amorphous SiBCN network in which 8% of the atoms are hydrogen (simulation cell Si28B24N54C8H10), reaction B-N + H2O → B-OH + H-N of one molecule with one B-N bond, at one 1.45 Å bond picked for a low transition state, with the attacked B bonded to 3 N, and the leaving N to 1 H and 2 B at angles of 104° and 118° to the bond by r2SCAN on r2SCAN+rVV10 geometries (remark: barely checked against measurements; the glass is a bond-switching model; other bonds change too; this glass's gap and easiest reactions may be those of defects; probably about 0.2 eV too low, to judge by coupled cluster on molecules; includes the molecule's move from another atom, where it may react more easily; the attacked bond doesn't fully break) → reaction barrier measured from the molecule's most stable state beside the bond 0.81 eV
hydroxylated bixbyite In2O3(111), OH_br density = 3.4 nm⁻² (br = bridging), reaction O-H* + MoO2Cl2 → O-MoO2Cl* + HCl (first ligand exchange), 1.78 nm² cell by ωB97M-V//r2SCAN+rVV10 (remark: r2SCAN+rVV10 missed its lab check on barriers; a more strongly bound state lies off this path) → activation barrier relative to the adsorbed state 0.78 eV, energetic span of the reaction path, desorption included (largest rise from any state to a later one) 0.83 eV
amorphous SiO2 with a surface OH concentration of 4.1 × 10¹⁴ cm⁻², etch step (*O)3Si(OH) + H2O(g) → (*O)2Si(OH)2 + *OH (H2O breaking the Si-O back bond), at a site where one Si atom starts bonded to O at 1.59, O at 1.61, O at 1.64, O at 1.65 Å, 1.45 nm² cell by ωB97M-V//r2SCAN+rVV10 (remark: r2SCAN+rVV10 missed its lab check on barriers; a higher saddle may lie on the way; one patch of a glass that a learned potential made; one site of one small amorphous model; the surface is metastable, as it has a lower form) → activation barrier relative to the adsorbed state 1.58 eV, transition-state energy relative to the separated reactants 0.92 eV, backward reaction barrier 1.98 eV
clean (110) facet of Mo, reaction CH3S* + H2 → MeSH + H* at a full inhibitor layer of methanethiol (bound by MeSH → CH3S* + ½ H2; 7.8 per nm²), 1.54 nm² cell by RPBE//r2SCAN+rVV10 (remark: r2SCAN+rVV10 missed its lab check on layers' densities and losses) → activation energy from the adsorbed state 1.44 eV, transition-state energy relative to the separated reactants 1.46 eV, reaction energy from the separated reactants to the adsorbed products 1.26 eV, net reaction energy with reactants and products at infinite separation 0.17 eV, ΔE_r for non-interacting reactants going to non-interacting products, with the surface annealed -0.41 eV, desorption energy of the gaseous by-product -1.10 eV
bare Ge(100), with buckled dimers (p(2×2)), reaction Ge2H6 → GeH2(GeH3)* + H*, 1.28 nm² cell by HSE06-D3(BJ)//r2SCAN+rVV10 (remark: r2SCAN+rVV10 missed its lab check on barriers; a lower path may exist) → activation energy from the adsorbed state 0.63 eV, transition-state energy relative to the separated reactants -0.17 eV
H-passivated Si(001)-(2×1) with −1.5% biaxial in-plane strain, reaction Si3H8(g) + H* → SiH3* + Si2H6(g) (exchange with a surface group; the molecule's Si atom gives one of its own H atoms to the leaving group, and takes the surface's) at a surface Si atom, 2.29 nm² cell by ωB97M-V//r2SCAN+rVV10 (remark: not checked against measurements; a higher saddle may lie on the way) → activation barrier relative to the adsorbed state 2.04 eV, transition-state energy relative to the separated reactants 1.45 eV, ΔE‡_rev (adsorbed products) 2.13 eV, energetic span of the reaction path, desorption included (largest rise from any state to a later one) 2.04 eV
clean (111) facet of Pt, reaction BuSH → C4H9S* + H* (by C-H scission; BuSH = butanethiol), 1.07 nm² cell by optB88-vdW//r2SCAN+rVV10 (remark: r2SCAN+rVV10 missed its lab check on barriers; its electronic state is in doubt) → activation energy from the adsorbed state 1.04 eV, transition-state energy relative to the separated reactants -0.69 eV
bare TiN(100), reaction MoO2Cl2 → MoO2Cl* + Cl* at a full inhibitor layer of pivalic acid (bound by tBuCOOH → C5H9O2* + ½ H2; 3.9 per nm²), 1.78 nm² cell by r2SCAN+rVV10 (remark: not checked against measurements; its electronic state is in doubt; the adsorbed precursor is ionized, so this holds only at about one per cell; the reference layer relaxed to a lower form) → activation energy from the adsorbed state 1.78 eV
(0001)-oriented Ru with a (2×2) superstructure of hcp-bound O (one O per four surface Ru atoms), reaction Hf(NMe2)4 → C8H23HfN4* + H* (by C-H scission, on the surface's metal atoms; Hf(NMe2)4 = tetrakis(dimethylamido)hafnium), 1.01 nm² cell by r2SCAN+rVV10 (remark: this method missed its lab check on barriers; crowded by its periodic images) → activation energy from the adsorbed state 0.69 eV, transition-state energy relative to the separated reactants -2.54 eV
a-HfO2 with an OH site density of 6.7 sites/nm², reaction C4H12NSi* + H2 → C4H13NSi + H* at a full inhibitor layer of bis(dimethylamino)dimethylsilane (bound by SiMe2(NMe2)2 + H* → SiC4H12N* + C2H7N; 1.7 per nm²), 1.19 nm² cell by rev-vdW-DF2//r2SCAN+rVV10 (remark: r2SCAN+rVV10 missed its lab check on layers' densities and losses; from a constrained structure, not a true saddle; one patch of a glass that a learned potential made) → activation energy from the adsorbed state 2.63 eV, transition-state energy relative to the separated reactants 2.56 eV
Si0.5Ge0.5(100), with OH on each dimer's Si and H on its Ge, on alternate sides of the row, etch step (*Ge)(*GeH)(*Si)Si(OH) + HCl(g) → (*Ge)(*GeH)(*Si)SiCl + H2O(g) (HCl replacing OH), at the Si that starts bonded to O at 1.66, Si at 2.36, Ge at 2.40 and Ge at 2.47 Å, whose 1.66 Å bond breaks, 1.22 nm² cell by HSE06-D3(BJ)//r2SCAN+rVV10 with a ωB97M-V cluster correction (remark: r2SCAN+rVV10 missed its lab check on barriers; one random arrangement of the alloy) → activation barrier relative to the adsorbed reactants 0.82 eV, transition-state energy relative to the separated reactants 0.40 eV, ΔE‡_rev (adsorbed products → TS) 1.04 eV
non-crystalline Si3N4 with 4.3 surface NH2 and 4.3 surface NH per square nanometer, reaction N-H* + ZrCp(NMe2)3 → N-Zr(C5H5)(NMe2)2* + HNMe2 (ZrCp(NMe2)3 = (cyclopentadienyl)tris(dimethylamido)zirconium), 1.16 nm² cell by r2SCAN+rVV10 (remark: this method missed its lab check on barriers; its edge-sharing tetrahedra may be unusually reactive; one patch of a glass that a learned potential made; the slab has a lower form) → activation energy from the adsorbed state 0.50 eV, transition-state energy relative to the separated reactants -0.60 eV
AlN(0001) slab in which three of every four top aluminum atoms carry NH2 and the fourth carries NH3, reaction N-H* + Ru(cymene)(chd) → N-Ru(chd)(cymene·H)* (Ru(cymene)(chd) = (1,3-cyclohexadiene)(p-cymene)ruthenium), 1.00 nm² cell by r2SCAN+rVV10 (remark: this method missed its lab check on barriers; a lower path may exist; crowded by its periodic images; the polar slab has an unscreened field) → activation energy from the adsorbed state 2.66 eV, transition-state energy relative to the separated reactants 1.78 eV
bare Si(001)-(2×1) surface, biaxial strain −3.0%, reaction S (adatom) + Si (top layer) → S (top layer) + Si (adatom) (an adatom's exchange into the top layer), 2.22 nm² cell by rev-vdW-DF2//r2SCAN+rVV10 (remark: not checked against measurements) → activation energy E_a 1.32 eV, backward reaction barrier 0.81 eV, overall energy barrier (largest rise from any state to a later one) 1.41 eV
clean (0001) facet of Co, reaction HfCp(NMe2)3 → Hf(NMe2)3* + C5H5* (HfCp(NMe2)3 = (cyclopentadienyl)tris(dimethylamido)hafnium), 0.84 nm² cell by optB88-vdW//r2SCAN+rVV10 (remark: r2SCAN+rVV10 missed its lab check on barriers; crowded by its periodic images; from a constrained structure, not a true saddle) → activation energy from the adsorbed state 0.69 eV
amorphous WO3 with 4.1 OH per nm² (a model of tungsten's native oxide), reaction Mo(C6H6)2 → C12H11Mo* + H* (by C-H scission), 1.46 nm² cell by r2SCAN+rVV10 (remark: this method missed its lab check on barriers; a higher saddle may lie on the way; a lower path may exist; an electron probably moves on adsorption; may be too low, as electrons probably enter the slab's coarsely sampled conduction band; one patch of a glass that a learned potential made; the adsorbed molecule is an ion; the path was followed in a higher electronic state) → activation energy from the adsorbed state 1.77 eV